First-principles data

| Compound | Symmetry | Theory | Remark | Average electron effective mass [m₀] |
|---|---|---|---|---|
| GaAlSeS | P3m1, No. 156 | rev-vdW-DF2 | - | 0.51 |
| YScAlN3 | P3m1 | LDA | doubtful: the gap is so narrow that the bands may be inverted | 0.28 |